Within r²SCAN+rVV10 on rescaled rev-vdW-DF2 geometries, In_Si in IrSi(011) (Si termination, depth 1.5 Å) (lattice parameters b < a < c) (remark: the same calculation in rev-vdW-DF2 missed its lab check on pure metals; metastable, as the impurity lies lower away from the site) is found to have a substitutional incorporation energy (In source: gaseous InH3 minus 3/2 H2, Si sink: crystalline Si) of 0.22 eV.
An O atom (bonded to 2 In and 2 Zn at 1.94 to 2.33 Å) in amorphous oxide with a metal composition of In:Ga:Zn = 2:1:2 (pristine structure from quench run 4) was studied in LAK on r²SCAN geometries (remark: such values missed their lab check; a learned potential made the glass), where its ¹⁷O C_Q equals 3.16 MHz.
Within r²SCAN on r²SCAN+rVV10 geometries, a vacancy of O at the 180° domain wall on (11-20) in R3c LiNbO3 (Y wall, defect charge +2, fractional position (0.25, 0.625, 0.875) in the non-polar parent's rhombohedral cell, areal density one defect per 82 Å²) (remark: not checked against measurements; uncorrected for its images' field, which can attract the wall) is found to have a binding energy of the defect to the domain wall, positive for attraction of 0.070 eV and an absolute value of the defect energy difference between the two domains of 0.026 eV.
the gas-phase reaction Hf(MeCp)(OiPr)3 → Hf(MeCp)(OiPr)2 + OiPr was studied in ωB97M-V//PBE0-D3(BJ) (remark: not checked against measurements), where its reaction enthalpy for bond cleavage at 298 K equals 476.8 kJ/mol, its G(products) − G(reactants) at 298 K and 1 bar equals 419 kJ/mol, its G(products) − G(reactants) at 500 K and 1 bar equals 378 kJ/mol and its G(products) − G(reactants) at 700 K and 1 bar equals 336 kJ/mol.
An O atom (bonded to 2 Ga and 1 Zn; 3.09 Å from the defect) at an O vacancy holding one H (charge -1; as H on metal; the missing O was bonded to 1 Ga and 2 Zn; nearest metals Zn at 2.0 Å, Zn at 2.0 Å, Ga at 2.1 Å, In at 2.6 Å and Ga at 3.3 Å) in amorphous oxide with a metal composition of In:Ga:Zn = 5:1:3 was studied in LAK on r²SCAN geometries (remark: such values missed their lab check; a learned potential made the glass; metals trap two of the electrons, and in HSE06 such forms are almost never as stable as charge +1), where its ¹⁷O C_Q equals 5.46 MHz.
Within HSE06 (partly with r²SCAN force constants) + T-matrix and Boltzmann transport, Ta on Ga's site in ZnInGaO4 in R3m (ordered model, charge +2, no free-carrier scattering, 1e20 defects/cm³) (remark: the same calculation in r2SCAN missed its lab check on dopants that give free carriers; the defect's scattering is probably a little low; the real, disordered material conducts heat much less well) is found to have an average phonon-defect scattering rate at 0.5 THz due to force-constant changes only of 0.010 ns⁻¹, an average phonon-defect scattering rate at 1 THz due to force-constant changes only of 0.14 ns⁻¹, an average phonon-defect scattering rate at 1.5 THz due to force-constant changes only of 0.69 ns⁻¹, an average phonon-defect scattering rate at 2 THz due to force-constant changes only of 2.3 ns⁻¹, an average phonon-defect scattering rate at 3 THz due to force-constant changes only of 40 ns⁻¹ and an average phonon-defect scattering rate at 4 THz due to force-constant changes only of 49 ns⁻¹.
aqueous Ga–As hydrolysis (cluster: Ga(OH)2(H2O)-AsH2, model for: GaAs, reagent: H2O, assisting species: NH3) (1 M etchant, +3 explicit H2O, hydrolytic cleavage) was studied in ωB97M-V/SMD//B3LYP-D4 (remark: this method missed its lab check; a structure keeps a stray imaginary mode; includes the metal's uptake of water; the metal may hold too few waters), where its G_INT − ΣG(isolated reactants) at 25 °C for the intact-bond intermediate with nothing new on the metal apart from water equals 40.2 kJ/mol.
Within rev-vdW-DF2, an adsorbed zinc cluster of 6 atoms on clean α-Al2O3(0001) (most stable cluster geometry obtained, surface reaction not included) (remark: the same calculation in r2SCAN+rVV10 missed its lab check; the flat form isn't level) is found to have a −E_form per atom of the adsorbed cluster, relative to isolated adatoms (positive = stable) of 0.33 eV, a detachment energy of one atom to an isolated adatom of 0.72 eV, a ΔE per atom relative to bulk metal of 0.46 eV, an E_bind per atom, free-atom reference (positive = stable) of 0.64 eV, a ΔE of fission into supported clusters of size 4 and 2 of 1.16 eV and a ΔE of fission into supported clusters of size 3 and 3 of 1.35 eV.
Within RPBE//rev-vdW-DF2, the reaction Mo(CO)4* → Mo(CO)3* + CO* on Mo(111) is found to have an energy barrier for the surface reaction from the adsorbed initial state of 0.01 eV.
Within r2SCAN meta-GGA, interstitial H in amorphous Ga-Zn oxide (Ga:Zn = 5:1) (charge -1, as a hydroxyl whose O is bonded to Ga at 2.02 Å, Ga at 2.04 Å, with the next O 2.47 Å from H) (remark: a learned potential made the glass; this method's wavenumbers just missed their lab check) is found to have a harmonic O–H stretch wavenumber of 3724 cm-1, a d(O–H) of 0.967 Å and a Bader charge of H of 0.56 e.
Within RPBE ΔSCF on r²SCAN+rVV10 geometries, an F atom (bonded to Nb; F-Nb 1.87 Å; one of 2 alike) of gaseous niobium pentafluoride (NbF5) (isolated, in vacuum) (remark: its lab check passed, but lacked some of these elements) is found to have a F 1s ionization potential (IP, relative to vacuum, aligned to one experimental line) of 692.22 eV and a F 1s core-level shift with respect to H-bound F in gaseous HF of -2.09 eV.
Within ωB97M-V//PBE0-D3(BJ), the gas-phase reaction ZnI2 + H2S → ZnI(SH) + HI (remark: not checked against measurements; the barrier from the reactants' complex may be much higher) is found to have a single-step enthalpy of the transition state relative to separated reactants at 298 K of 57.9 kJ/mol, an activation Gibbs energy ΔG‡ at 298 K and 1 bar for a single step, with separated reactants as the zero of energy of 94 kJ/mol, an activation Gibbs energy ΔG‡ at 500 K and 1 bar for a single step, with separated reactants as the zero of energy of 119 kJ/mol and an activation Gibbs energy ΔG‡ at 700 K and 1 bar for a single step, with separated reactants as the zero of energy of 143 kJ/mol.